With HSE06+D3, we obtain for antimonselite (Sb2Se3) a calculated E_g of 1.35 eV. Experimentally, it has a band gap of 1.2 eV (300 K).

With r2SCAN+D4, we obtain for Sr (space group Fm-3m) a total magnetic moment per atom of 0.19 Bohr magnetons per atom.

Calculations on zinc-blende AlP with LDA yield a maximum phonon frequency at Γ with the non-analytical term correction of 494 cm^-1 and a zone-centre longitudinal optic mode frequency of 494 cm^-1. Experiment gives it a zone-centre LO phonon of 15.03 THz, or 501.3 cm⁻¹.

With r2SCAN+D3, we obtain for cassiterite (SnO2) a calculated E_g of 1.84 eV. In experiments on it, the band gap is 3.6 eV (tetragonal).